compound	space group	system	theory	remark	density of states within about 0.2 eV of the Fermi level [states/eV per atom]
In2BP2As	I-4m2, tetragonal	-	PBEsol	doubtful	0.072
Pt2AgCu3	Amm2	-	rev-vdW-DF2	-	0.360
FeB-type HfSi(001)	-	7.8 Å thick	PBEsol	-	0.758
LaLu	-	(11-20)-cut slab, thickness ≈ 11 Å, Sc substituted for the outermost La	r2SCAN	-	1.741